Q: What does LDA on r2SCAN+rVV10 geometries give for substitutional Si_Hf defect at the (010) 180° domain wall of Pca2_1 Hf0.5Zr0.5O2 (tetragonal distortion pattern retained, polar layers in registry, cations ordered in alternating (001) planes, q = 0, defect at fractional coordinates (0, 0, 0) of the nonpolar parent, 53 Å² of wall per defect, wall migration without O atoms leaving their cation tetrahedra) (remark: not checked against measurements; the defect partly reverses its neighbours)?
A: The barrier for the wall to step through the defect (easier direction) is 0.104 eV, the barrier for the wall to step through the defect (harder direction) is 0.426 eV, the highest overall climb for the wall to pass the defect (easier direction) is 1.131 eV and the highest overall climb for the wall to pass the defect (harder direction) is 1.131 eV.